Calculated properties

One Ne atom in BPSG (Si28B6P4O75 model, Si:B:P = 14:3:2) (in the ring of 7 Si, 1 B, 3 P and 11 O atoms forming one cell's bottleneck, centered 2.42 Å from the closest atom of the undeformed glass, with a closest contact of 2.53 Å between Ne and O) was studied in PBE0-D3(BJ) on r²SCAN+rVV10 geometries (remark: not checked against measurements; the glass is a bond-switching model), where its permeation barrier (highest point on the lowest-barrier path through the glass, relative to the free gas) equals 0.25 eV and its diffusion activation energy ED (maximum along the most favourable pathway through the glass, measured from the most stable site) equals 0.31 eV.
Within HSE06 on r²SCAN geometries, an O atom (bonded to 3 In and 1 Ga; 3.16 Å from the defect) at interstitial H (charge -1; as a hydroxyl; nearest metals In at 2.5 Å, Zn at 2.6 Å, In at 2.8 Å, Zn at 2.8 Å and Zn at 2.8 Å) in low-density amorphous InGaZnO4 (4.75 g/cm³) (remark: such values missed their lab check; a learned potential made the glass; metals trap two of the electrons, and in HSE06 such forms are almost never as stable as charge +1; includes a lasting rearrangement of the glass) is found to have a ¹⁷O QCC (C_Q) of 3.53 MHz.
NiAs-type PtBi (P63/mmc) was studied in LAK (remark: not checked against measurements), where its specific Sharvin conductance, (0001) plane equals 0.695 ×10¹⁵ S/m², its specific Sharvin conductance, (10-10) plane equals 0.792 ×10¹⁵ S/m², its specific Sharvin conductance, (11-20) plane equals 0.806 ×10¹⁵ S/m², its specific Sharvin conductance, (10-11) plane equals 0.756 ×10¹⁵ S/m² and its orientation-averaged ballistic conductance per unit area equals 0.751 ×10¹⁵ S/m².
An O atom (bonded to 2 Ga and 1 Zn; 2.44 Å from the defect) at interstitial H (charge +1; as a hydroxyl; nearest metals Ga at 2.4 Å, Zn at 2.5 Å, Zn at 2.8 Å, Zn at 2.9 Å and Zn at 2.9 Å) in amorphous oxide with a metal composition of In:Ga:Zn = 1:3:2 was studied in HSE06 on r²SCAN geometries (remark: such values missed their lab check; a learned potential made the glass), where its ¹⁷O QCC (C_Q) equals 5.48 MHz.
Within transition-state theory on HSE06-D3(BJ)//r²SCAN+rVV10, the reaction Si-H* + Mo(PhEt)2 → Si-Mo(PhEt)(PhEt·H)* (Mo(PhEt)2 = bis(ethylbenzene)molybdenum) on Si(100)-(2×1) with H-Si-Si-H surface dimers (one H per dimer atom) (10 Pa gas pressure, 1.18 nm² cell) (remark: r2SCAN+rVV10 missed its lab check on sticking probabilities; a lower path may exist; crowded by its periodic images; the saddle may be that of another motion) is found to have a log10(k_−1/s⁻¹) for the reverse step at 250 °C of 6.7.
Mo at the (20-21)[1-210] symmetric tilt grain boundary in hcp Ru (one solute atom per 0.72 nm²) was studied in r²SCAN (remark: not checked against measurements; the host has moments that may be an artifact), where its energy change on moving the solute from a substitutional site in bulk Ru to the free-surface site where cleavage leaves it equals -0.07 eV.
Within RPBE, B at an interstitial site in the Σ9(114)[1-10] symmetric tilt grain boundary of bcc W (areal density of 1 B per 0.21 nm² of interface, extension normal to the interface at 0 K, in-plane cell vectors frozen, 34-site bicrystal, minimum width 4.5 Å, interfaces 13 Å apart, strain relative to the B-free bicrystal length, tensile stress positive) is found to have a normal stress under 18% tensile strain of 40.7 GPa and a normal stress under 21% tensile strain of 42.6 GPa.
Within scalar-relativistic Hartree-Fock, a pair of neutral Cr and Ir atoms in vacuum (lowest state found, E(AB) − E(A) − E(B)) (remark: not checked against measurements) is found to have an interatomic potential at 0.7 Å of 706.6 eV, an interatomic potential at 0.8 Å of 400.3 eV and an interatomic potential at 0.9 Å of 234.7 eV.